[HSE] BaCuN [P-1], P substituting for N (site 1 of 2), 1 in 12: calculated largest energy gap near the Fermi level = 0.714 eV, calculated ε(lowest unoccupied) − ε(highest occupied) = 0.714 eV
[rev-vdW-DF2] GaSbSe2Te [P3m1]: volume = 26.2 Å3/atom
[GGA-PBEsol] In2GaAl3P6 [Pm], neutral phosphorus vacancy (next to 3 Al and 1 Ga), 24-atom supercell, referenced to the pure elements: E_form = 3.79 eV
[OFR2] Ti2Rh [I4/mmm] (remark: doubtful: it includes the strain energy of another functional's geometry): enthalpy of formation = -0.63 eV atom⁻¹
[r²SCAN] ScCoPdAl(110) [F-43m], t_film = 8.7 Å (remark: doubtful: it includes the strain energy of another functional's geometry): surface formation energy = 1.69 J m-2
[r²SCAN] PdAgO2 [P2/m], neutral palladium vacancy (6-fold site), 24 atoms per supercell: average outward relaxation of the first-neighbor shell around the defect = 0.213 Å, greatest distance moved by any host atom = 0.241 Å
[r²SCAN] ZrIrGa2 [Cmcm], (001) surface, 12.8 Å film: electron work function = 4.33 eV
[r²SCAN] BaCaF2 [R-3m], (10-10) surface, 11.3 Å film: surface formation energy = 0.55 J m-2
[LDA+U] PuI3 [Cmcm], isolated sheet, layer count 2: largest single-site spin moment (m_max) = 4.903 μB
[r²SCAN] C3Sn3Si2 [Cm]: enthalpy of formation = 0.56 eV atom⁻¹
[HISS] YSeO3F [P21/m], (010) surface, 10.5 Å film: calculated direct gap E_g,dir = 6.085 eV
[r²SCAN] Ta2Co3Ni3Al4 [I4/mmm]: volume = 12.3 Å3/atom
[HSEsol] Cs2ZrCl4Br2(110) [C2/m], t_film = 12.7 Å: E_vac − E_VBM = 6.88 eV
[rVV10] ordered Sn0.8Ge0.2S0.8Se1.2 [Cm], isolated sheet, layer count 2: E_vac − E_CBM = 5.77 eV
[GGA-PBEsol] HfZnGa2 [P4/mmm]: stiffness matrix element C33 = 225.6 GPa, stiffness matrix element C44 = 68.31 GPa, Poisson's ratio from the Hill-averaged bulk and shear moduli = 0.250, longitudinal wave velocity of the polycrystalline aggregate = 4.620 km/s, S-wave velocity of the polycrystalline material = 2.666 km/s, elastic Debye temperature θ_D = 349.4 K
[HISS] Pt7Sn3(100) [C2/m], t_film = 22.8 Å (remark: doubtful: it includes the strain energy of another functional's geometry): surface formation energy = 1.18 J m-2
[r²SCAN] VPt3S4Se4 [Pm] (remark: doubtful: it includes the strain energy of another functional's geometry): enthalpy of formation = -0.54 eV atom⁻¹
[SCAN+rVV10] Hf4Zr2C5 [R-3m], substitutional niobium impurity at the hafnium site (site 1 of 2), 1 out of 12 (remark: doubtful: it includes the strain energy of another functional's geometry): ΔE_sub = 0.37 eV
[HISS] Hf3TiS3Se5 [Pm], sheet, 1 layer: calculated band-gap energy = 1.37 eV
[BEEF-vdW] YSc4In3N8 [C2/m], neutral nitrogen vacancy (next to 2 In and 4 Sc), 32-atom supercell, referenced to the pure elements (remark: doubtful: it includes the strain energy of another functional's geometry): E_form = 2.44 eV
[HSE12s] LaPdCuGa(11-20) [R3m], t_film = 4.3 Å: calculated band-gap energy = 0.00 eV
[GGA-PBEsol] ordered Hg0.25Zn0.75O [Pmn2_1], substitutional nitrogen impurity at the oxygen site (site 2 of 3), 1 out of 16: total spin moment per cell = 0.907 μB, largest single-site spin moment (m_max) = 0.277 μB
[GGA-PBEsol] PdZnIn4 [P4/mmm], substitutional thallium impurity at the indium site, 1 out of 16: D(E) averaged from about 0.4 eV below to about 0.4 eV above E_F = 0.337 states/eV per atom
[PBEsol+DMFT] W2Ag2CuAl3 [P4mm], substitutional titanium impurity at the tungsten site (next to 4 Ag, 4 Al and 4 Cu), 1 out of 8: largest long-lived d-shell local moment in the paramagnetic state = 0.468 μB, highest instantaneous on-site magnetic moment of the d electrons = 1.737 μB